Simulation summary

DFT (r2SCAN) predicts that Mn3K2S4 [P2/c] (for T = 300 K) has a κ_ph of 1.2 W m⁻¹ K⁻¹, an isotopically pure lattice thermal conductivity of 1.2 W m⁻¹ K⁻¹, a κ_lat (grain size 100 nm) of 1.0 W m⁻¹ K⁻¹, a lattice thermal diffusivity (D_lat) of 0.75 mm²/s, an isochoric heat capacity Cv of 1.64 MJ/(m³ K) and an anharmonic linewidth/frequency (heat-capacity-weighted, %) of 2.8.

HSE06 + spin-orbit coupling predicts that p-type transport in K2Mg(H2P2O7)2·2H2O [P-1] (remark: The holes are so heavy that they may hop rather than move in bands, which the calculation assumes) has a peak thermoelectric power factor per relaxation time at 300 K of 3.3 ×10¹⁰ W/(m K² s), a peak thermoelectric power factor per relaxation time at 600 K of 2.7 ×10¹⁰ W/(m K² s) and a peak thermoelectric power factor per relaxation time at 900 K of 2.4 ×10¹⁰ W/(m K² s).

DFT (r2SCAN) predicts that WCo3 [Pmmn] has a W RMS displacement per axis at 0 K of 0.028 Å and a Co RMS displacement per axis at 0 K of 0.037 Å.

DFT (r2SCAN) gives Ni3MgB2 [P6_422] an average phonon frequency of 333 1/cm, a first-moment Debye temperature of 640 K, a max. phononic bandgap width of 67 1/cm, a zero-point energy correction of 62.0 meV per atom and a heat capacity per unit mass at constant volume and 298 K of 0.535 J g⁻¹ K⁻¹.

hybrid DFT (HSE06) predicts that PrHF10B2 [P2_1/m] has an electronic contribution to the dielectric constant of 1.94, a refractive index n of 1.39, a birefringence magnitude of 0.007, a below-gap reflectance of 0.027 and an electronic polarizability α_e of 9.77 Å³ per formula unit.

r2SCAN+rVV10 gives InZn2AgTe4 [I-42m] a root mean square atomic displacement (Ag, ∥ c, 298 K) of 0.153 Å, an rms displacement of Ag perpendicular to c at 298 K of 0.161 Å, a root mean square atomic displacement (Zn, ∥ c, 298 K) of 0.136 Å, an rms displacement of Zn perpendicular to c at 298 K of 0.135 Å, a root mean square atomic displacement (In, ∥ c, 298 K) of 0.117 Å and an rms displacement of In perpendicular to c at 298 K of 0.127 Å.

DFT (r2SCAN) predicts that MgLiAsO4 [Pnma] (remark: without LO-TO splitting) has an ω_max(Γ) of 903 1/cm.

DFT (r2SCAN) predicts that Ta3TiC4 [Pm-3m] has a pressure derivative of the highest mode frequency of 3.0 cm-1/GPa, a Grueneisen coefficient of the highest-lying vibrational mode of 1.54, a lowest mode Grüneisen constant from 50 cm-1 upwards of 1.4 and a bulk modulus of 323 GPa.

r2SCAN+rVV10 predicts that GaTeS3 [P2_1/c] (for T = 300 K) has a κ_ph of 0.92 W m⁻¹ K⁻¹, an isotopically pure lattice thermal conductivity of 0.93 W m⁻¹ K⁻¹, a κ_lat (grain size 100 nm) of 0.78 W m⁻¹ K⁻¹, a lattice thermal diffusivity (D_lat) of 0.61 mm²/s, an isochoric heat capacity Cv of 1.50 MJ/(m³ K) and an anharmonic linewidth/frequency (heat-capacity-weighted, %) of 2.2.

r2SCAN+rVV10 and HSE06 gives PuK2Cl6 [P-1] an ω_LO,max of 307 1/cm.

HSE06 + spin-orbit coupling predicts that n-type carriers in ZnMg3O4 [Cm] has a peak thermoelectric power factor per relaxation time at 300 K of 2.4 ×10¹⁰ W/(m K² s), a peak thermoelectric power factor per relaxation time at 600 K of 6.7 ×10¹⁰ W/(m K² s) and a peak thermoelectric power factor per relaxation time at 900 K of 12 ×10¹⁰ W/(m K² s).

r2SCAN+rVV10 predicts that DySBr [Pmmn] (for T = 300 K) has a median group velocity v_g of the heat carriers in the most thermally resistive direction of 0.70 km s⁻¹ and a median heat-carrier lifetime in the least thermally conductive direction of 15 ps.